DFT results

DFT (PBEsol) gives TaPt5 [P4/mmm] an enthalpy of formation of -0.29 eV atom⁻¹. HSE06 hybrid DFT gives Sr2AgO2I [R-3m] (remark: doubtful: it includes the strain energy of another functional's geometry) an enthalpy of formation of -1.96 eV atom⁻¹. revTPSS predicts that SrGaBO4 [Pnma] (remark: doubtful: it includes the strain energy of another functional's geometry) has an enthalpy of formation of -2.47 eV atom⁻¹. r2SCAN meta-GGA gives C14H12N2Se4 [P-1] (remark: doubtful: it includes the strain energy of another functional's geometry) an enthalpy of formation of 0.05 eV atom⁻¹.